Simulation summary

formula  space group  theory  result
Y2CoB10  Pbam, No. 55  r2SCAN meta-GGA  elastic constant (C11) 367 GPa; elastic constant (C12) 162 GPa; elastic constant (C13) 49.0 GPa; elastic constant (C22) 378 GPa; elastic constant (C23) 44.5 GPa; elastic constant (C33) 493 GPa
Pd4PtAgAu2  P4/mmm, No. 123  r2SCAN meta-GGA  net moment 0.00 μB per atom